Simulation summary

Calculations on a neutral gallium vacancy (10-fold site) in SrAg₃Ga₉ (P1̄) (26-atom cell, from the pure elements) with PBEsol+D3(BJ) (remark: doubtful: it includes the strain energy of another functional's geometry) yield a formation enthalpy of 0.34 eV.

With r2SCAN, we obtain for a neutral native oxygen interstitial in Ba₃Ti₂SnO₉ (P3̄m1) (30-atom cell, from the pure elements) a formation enthalpy of 1.95 eV.

Calculations on a neutral sodium vacancy (site 2 of 3) in Na₃LuCl₆ (R3) (30-atom cell, from the pure elements) with r2SCAN+D4 yield a formation enthalpy of 5.56 eV.

With PBEsol, we obtain for a neutral mercury vacancy (site 1 of 2) in CdHgZnSe₃ (P3m1) (36-atom cell, from the pure elements) a formation enthalpy of 1.96 eV.

Calculations on a neutral Ca vacancy (13-fold site) in SrCa3Zn2 (P4mm) (24-atom cell, from the pure elements) with r2SCAN yield a formation enthalpy of 1.59 eV.

With r2SCAN+D3(BJ)-ATM, we obtain for a neutral indium vacancy (site 2 of 4) in In₄Al₃P₆As (R3m) (42-atom cell, from the pure elements) a formation enthalpy of 4.74 eV.

Calculations on a neutral calcium-on-silver antisite defect (site 1 of 3) in CaAg₆Al₆ (C2/m) (26-atom cell, from the pure elements) with PBEsol yield a formation enthalpy of -0.92 eV.

With r2SCAN+rVV10, we obtain for a neutral chromium vacancy (3-fold site) in Cr₅B₂Ge (I4/mcm) (32-atom cell, from the pure elements) a formation enthalpy of 1.23 eV.

With rVV10, we obtain for a neutral nitrogen vacancy in H₂HgNCl (Pmma) (40-atom cell, from the pure elements) a formation enthalpy of 2.66 eV.

Calculations on a neutral gallium-on-hafnium antisite defect (14-fold site) in Hf₆CuGa₂ (P6̄2m) (27-atom cell, from the pure elements) with rev-vdW-DF2 (remark: doubtful: it includes the strain energy of another functional's geometry) yield a formation enthalpy of -0.24 eV.

Calculations on a neutral N interstitial in La2RhSi3 (P6/mmm) (24-atom cell, from the pure elements) with r2SCAN+SOC yield a formation enthalpy of -0.09 eV.

Calculations on a neutral native antimony interstitial in In₆AlSb₇ (R3) (42-atom cell, from the pure elements) with r2SCAN yield a formation enthalpy of 2.83 eV.

With HSE06, we obtain for a neutral nitrogen vacancy (site 2 of 2) in Ca₃CrN₃ (Cmcm) (28-atom cell, from the pure elements) (remark: doubtful: it includes the strain energy of another functional's geometry) a formation enthalpy of 3.10 eV.

Calculations on neutral carbon at an interstitial site in Zr₂NiAu₃Al₂ (P3m1) (32-atom cell, from the pure elements) with HSE06 (remark: doubtful: it includes the strain energy of another functional's geometry) yield a formation enthalpy of 0.61 eV.

Calculations on a neutral indium vacancy (site 1 of 2) in Zr₄AuIn₃ (P4/mmm) (32-atom cell, from the pure elements) with MS0 (remark: doubtful: it includes the strain energy of another functional's geometry) yield a formation enthalpy of 2.78 eV.

Calculations on a neutral hafnium vacancy (site 2 of 2) in TiHf₂NbO₈ (P1) (36-atom cell, from the pure elements) with r2SCAN (remark: doubtful: it includes the strain energy of another functional's geometry) yield a formation enthalpy of 7.35 eV.

Calculations on neutral oxygen at an interstitial site in TaZn₇ (Fm3̄m) (32-atom cell, Ta-rich) with OFR2 (remark: doubtful: it includes the strain energy of another functional's geometry) yield a formation enthalpy of -0.12 eV.

Calculations on a neutral selenium-on-sulfur antisite defect (site 2 of 3) in WMoS₃Se (Cm) (36-atom cell, from the pure elements) with HSE06+D3(BJ) (remark: doubtful: it includes the strain energy of another functional's geometry) yield a formation enthalpy of 0.48 eV.

Calculations on a neutral sodium vacancy in NaTaN₂ (I4̄2d) (32-atom cell, from the pure elements) with MACE-MPA-0 (machine-learned potential) yield a formation enthalpy of 2.46 eV.

Calculations on a neutral silicon vacancy in Hf₃C₂Si (P6₃/mmc) (36-atom cell, from the pure elements) with PBEsol yield a formation enthalpy of 2.44 eV.

Calculations on a neutral silver vacancy in Ag₃Cu₄ (R3) (28-atom cell, Ag-rich) with LDA (remark: doubtful: it includes the strain energy of another functional's geometry) yield a formation enthalpy of 1.27 eV.

Calculations on a neutral oxygen vacancy in SrPtPoO₆ (P312) (27-atom cell, from the pure elements) with PBEsol (remark: doubtful: the cell isn't fully relaxed) yield a formation enthalpy of 2.15 eV.

With r2SCAN, we obtain for a neutral C vacancy in Zr2TaC2 (C2/c) (30-atom cell, from the pure elements) a formation enthalpy of 2.76 eV.

With HSE06, we obtain for a neutral niobium-on-aluminum antisite defect in Hf₂NbAl (P4/mmm) (32-atom cell, from the pure elements) (remark: doubtful: it includes the strain energy of another functional's geometry) a formation enthalpy of 1.71 eV.